Calculated properties

At the r²SCAN+rVV10 level, a surface Si atom (bonded to 2 Si and 4 Ti, and to C of the adsorbate; level with the adsorbate-free surface's top heavy atom) beside intact adsorbed pyridine on clean C54 TiSi2(001) surface (0.64 nm⁻² coverage) (remark: the thin slab distorts; the surface is metastable, as it has a lower form) shows a Si–Si bond length of 2.53 Å, a minimum Si–Ti bond length of 2.62 Å, a longest Si-Ti bond distance of 2.92 Å and a surface–adsorbate Si–C bond length of 1.97 Å.